Computed values

formula & space group & theory & result \\
\hline
rhombohedral N$_{2}$Y$_{3}$ & R$\bar{3}$m & r2SCAN+D4 & exfoliation energy 139.6 meV/Å²; exfoliation energy without the dispersion term 129.01 meV/Å² \\
1T-Se$_{2}$V & P$\bar{3}$m1 & r2SCAN+rVV10 & exfoliation energy 22.93 meV/Å² \\
orthorhombic BrCrTe & Pmmn & r2SCAN+rVV10 & exfoliation energy 17.1 meV/Å² \\
Ta3SiTe6 & Pnma & r2SCAN+rVV10 & exfoliation energy 23.17 meV/Å² \\
rhombohedral Ge$_{3}$Te$_{4}$ & R$\bar{3}$m & r2SCAN+D4 & exfoliation energy 18.8 meV/Å²; exfoliation energy without the dispersion term 7.27 meV/Å² \\
monoclinic PdSe$_{6}$V$_{2}$ & C2/m & r2SCAN+rVV10 & exfoliation energy 25.07 meV/Å² \\
Bi2GeTe4 & R-3m & r2SCAN+D4 & exfoliation energy 15.4 meV/Å²; exfoliation energy without the dispersion term 4.69 meV/Å² \\
monoclinic NbSe$_{3}$ & P2$_{1}$/m & r2SCAN+D4 & exfoliation energy 19.29 meV/Å² \\
monoclinic Br$_{6}$GdSb & C2 & r2SCAN+rVV10 & exfoliation energy 10.6 meV/Å² \\
orthorhombic AuBi$_{3}$Se$_{2}$ & Cmmm & r2SCAN+rVV10 & exfoliation energy 28.1 meV/Å² \\
orthorhombic AsO$_{2}$ & Pnma & r2SCAN+rVV10 & exfoliation energy 58.4 meV/Å² \\
hexagonal Cl$_{2}$Zr & P6$_{3}$/mmc & r2SCAN+rVV10 & exfoliation energy 16.3 meV/Å² \\
Ge2Te3 & P-31m & r2SCAN+D4 & exfoliation energy 18.5 meV/Å²; exfoliation energy without the dispersion term 6.82 meV/Å² \\
trigonal HfMo$_{2}$O$_{8}$ & P$\bar{3}$1c & r2SCAN+D4 & exfoliation energy 28.3 meV/Å² \\
rhombohedral BrPd & R$\bar{3}$m & r2SCAN+rVV10 & exfoliation energy 19.6 meV/Å² \\
monoclinic MoS$_{6}$Ta$_{2}$ & Cm & r2SCAN+rVV10 & exfoliation energy 23.5 meV/Å²; exfoliation energy without the dispersion term 4.8 meV/Å² \\
orthorhombic As$_{2}$Ge & Pbam & r2SCAN+D4 & exfoliation energy 18.9 meV/Å²; depth of a free layer's highest filled level below the vacuum's 5.404 eV; net moment of a free layer 0 μB per nm²; calculated excess of a free layer's least direct gap over its band gap 0.01 eV; calculated excess of a free layer's band gap over the crystal's 0.54 eV \\
orthorhombic BHo & Cmcm & r2SCAN+D4 & exfoliation energy 109.45 meV/Å² \\
rhombohedral Bi$_{2}$Te$_{3}$ & R$\bar{3}$m & r2SCAN+rVV10 & exfoliation energy 19.1 meV/Å²; exfoliation energy without the dispersion term 4.96 meV/Å² \\
Mn2Ga2Se5 & P-3m1 & r2SCAN+rVV10 & exfoliation energy 16.34 meV/Å² \\
Tb2CBr2 & R-3m & r2SCAN+D4 & exfoliation energy 11.3 meV/Å²; exfoliation energy without the dispersion term 2.66 meV/Å² \\
rhombohedral As$_{2}$SeTe$_{2}$ & R$\bar{3}$m & optB86b-vdW & exfoliation energy 24.8 meV/Å²; depth of a free layer's highest filled level below the vacuum's 5.037 eV; net moment of a free layer 0 μB per nm²; calculated excess of a free layer's least direct gap over its band gap 0.14 eV; calculated excess of a free layer's band gap over the crystal's 0.42 eV \\
monoclinic AsSb$_{2}$Se$_{2}$ & C2/m & r2SCAN+D4 & exfoliation energy 27.9 meV/Å²; depth of a free layer's highest filled level below the vacuum's 4.46 eV; net moment of a free layer 0 μB per nm²; calculated excess of a free layer's least direct gap over its band gap 0.17 eV; calculated excess of a free layer's band gap over the crystal's 0.74 eV \\
Ga2Se5 & C2/m & r2SCAN+rVV10 & exfoliation energy 17.8 meV/Å² \\